Computed values

With r2SCAN, we obtain for NTa in P6̄m2, no. 187 (WC-type phase, hydrostatically compressed to 8 GPa, then stretched along [21̄1̄0], other stresses kept at their preload values, stress and strain measured from the preloaded state) a separation of the tantalum–nitrogen neighbours most extended by the load at 26.2% applied tensile strain of 2.402 Å and a separation of the tantalum–nitrogen neighbours most extended by the load at 27.5% applied tensile strain of 2.402 Å.